r2SCAN gives Zn5Ba [P6/mmm] a formation energy from the elements of -0.18 eV per atom.